First-principles data

Calculations on a single water molecule incorporated molecularly or as two hydroxyl groups in amorphous indium gallium zinc oxide (In:Ga:Zn = 2:1:1) (at a site beside a void where it rests at charge 0 as two hydroxyls, with O bonded to In at 2.14 Å, In at 2.14 Å, and O bonded to Zn at 2.06 Å, In at 2.12 Å, Fermi level at the conduction band minimum, against water vapour) with HSE06 (relaxed in HSE06) (remark: a learned potential made the glass; not checked against measurements, and a related check on crystals missed; without dispersion; one site in one model) yield a ΔE_f (charge 0) of -0.85 eV.
Calculations on atomic N on NH-precovered Mo(110) (12.5 NH/nm²) (1.12 nm² cell) with optB88-vdW//rev-vdW-DF2 (remark: the same calculation in rev-vdW-DF2 missed its lab check on clean surfaces) yield an E_form using NH3 gas and H2 gas as references of -0.37 eV and an adsorption energy penalty vs. the clean surface (positive = weaker binding) of 0.64 eV.
Calculations on CH3CHC* on Ru(0001) with r2SCAN+rVV10//rev-vdW-DF2 (remark: the same calculation in rev-vdW-DF2 missed its lab check) yield an E_form using CH4 gas and H2 gas as references of 1.93 eV.
With RPBE//rev-vdW-DF2, we obtain for adsorbed P2 on the Ru/Si-terminated (110) surface of CsCl-type RuSi (remark: the same calculation in rev-vdW-DF2 missed its lab check) an E_form using PH3 gas and H2 gas as references of -0.91 eV.
With DD-PBE0, we obtain for an interstitially incorporated O2 molecule in amorphous-phase InGaZnO4 (at a site beside a void where it rests at charge 0 as a triplet O2 molecule, with O bonded to In at 2.62 Å, and O bonded to no metal, Fermi level at the conduction band minimum, against O2 gas) (remark: a learned potential made the glass; not checked against measurements, and a related check on crystals missed; without dispersion; one site in one model; includes a lasting rearrangement of the glass) a ΔE_f (charge -2) of -1.40 eV.
Calculations on Al(CH3) on the Al/Sc-terminated (111) surface of Al3Sc with optB88-vdW//rev-vdW-DF2 (remark: the same calculation in rev-vdW-DF2 missed its lab check) yield a formation energy with Al(s), CH4(g) and H2(g) as reference states of -0.04 eV.
With HSE06 (relaxed in HSE06), we obtain for one added water molecule (whole or as two hydroxyls) in amorphous Ga-Zn oxide (Ga:Zn = 1:2) (at a site beside a void where it rests at charge 0 as two hydroxyls, with O bonded to Ga at 1.87 Å, Zn at 1.98 Å, and O bonded to Zn at 1.95 Å, Zn at 2.03 Å, Zn at 2.05 Å, Fermi level at the conduction band minimum, against water vapour) (remark: a learned potential made the glass; not checked against measurements, and a related check on crystals missed; without dispersion; one site in one model; includes a lasting rearrangement of the glass) a ΔE_f (charge 0) of -1.73 eV.
With HSE06 (relaxed in HSE06), we obtain for Cl on O's site in amorphous Ga-Zn oxide (Ga:Zn = 1:5) (at an O site originally bonded to Zn at 1.90 Å, Zn at 1.95 Å, Zn at 1.99 Å, Zn at 2.06 Å, Fermi level at the conduction band minimum, against ½Cl2 and ½O2) (remark: a learned potential made the glass; not checked against measurements; one site in one model; includes a lasting rearrangement of the glass) a ΔE_f (charge -1) of 2.80 eV.
With HSE06 hybrid DFT, we obtain for a peroxide defect (q = +2) formed by hole self-trapping in amorphous In-Zn oxide with In:Zn = 1:5 (on atoms within a few Å of an O site at the top of the valence band, originally bonded to Zn at 1.94 Å, Zn at 1.99 Å, Zn at 2.03 Å, Zn at 2.06 Å, Fermi level at the conduction band minimum, against the perfect film) (remark: a learned potential made the glass; not checked against measurements, and a related check on crystals missed; one site in one model; includes a lasting rearrangement of the glass) a ΔE_f (charge +2) of 3.22 eV.
Calculations on Ta(N(CH3)2)2 adsorbed on Si-terminated TaSi2(10-12) with optB88-vdW//rev-vdW-DF2 (remark: the same calculation in rev-vdW-DF2 missed its lab check) yield a formation energy taking Ta(s), CH4(g), NH3(g) and H2(g) as the reference states of 1.41 eV.
With rev-vdW-DF2, we obtain for Ti(N(CH3)2)Cl2 adsorbed on Si-terminated C54-TiSi2(111) precovered with 17.6 Si per nm² (1.36 nm² cell) (remark: this method missed its lab check on clean surfaces; the surface itself rearranges; the layer rearranges into a lower form than its reference; the layer has a lower arrangement that the search missed; the search may have missed a lower arrangement of the layer) a formation energy relative to Ti(s), CH4(g), NH3(g), HCl(g) and H2(g) of -2.90 eV and an adsorption energy penalty vs. the clean surface (positive = weaker binding) of -0.21 eV.
Calculations on CHCHCHCHCH on Si-terminated CoSi2(111) with optB88-vdW//rev-vdW-DF2 (remark: the same calculation in rev-vdW-DF2 missed its lab check) yield an E_form using CH4 gas and H2 gas as references of 5.37 eV.
With RPBE//rev-vdW-DF2, we obtain for Hf(N(CH3)2)Cp adsorbed on Si-terminated HfSi(210) (axes b < c < a) (remark: the same calculation in rev-vdW-DF2 missed its lab check) a formation energy taking Hf(s), CH4(g), NH3(g) and H2(g) as the reference states of 6.92 eV.
Calculations on the nitrogen-on-oxygen substitutional defect in amorphous indium-gallium-zinc oxide (In:Ga:Zn molar ratio of 2:2:1) (at an O site originally bonded to In at 2.12 Å, Zn at 2.13 Å, In at 2.19 Å, In at 2.25 Å, Fermi level at the conduction band minimum, against ½N2 and ½O2) with DD-PBE0 (remark: a learned potential made the glass; not checked against measurements, and a related check on crystals missed; one site in one model) yield a ΔE_f (charge +1) of 5.67 eV and a ΔE_f (charge -1) of 3.20 eV.
With HSE06 hybrid DFT, we obtain for interstitial H in amorphous In-Ga-Zn-O with an In:Ga:Zn atomic ratio of 1:4:1 (mean over 7 sites with 2 Ga around the site, Fermi level at the conduction band minimum, against ½H2) (remark: a learned potential made the glass; not checked against measurements) a formation energy of the defect with charge -1 (non-hydride configurations excluded at charge -1) of 1.10 eV.
Calculations on an interstitial O2 in amorphous InGaZnO_x (In:Ga:Zn = 10:1:1) (at a site beside a void where it rests at charge 0 as a triplet O2 molecule, with O bonded to In at 2.54 Å, and O bonded to Zn at 2.39 Å, Fermi level at the conduction band minimum, against O2 gas) with HISS (remark: a learned potential made the glass; not checked against measurements, and a related check on crystals missed; without dispersion; one site in one model) yield a ΔE_f (charge 0) of 1.33 eV, a ΔE_f (charge -1) of 0.11 eV and a ΔE_f (charge -2) of -0.49 eV.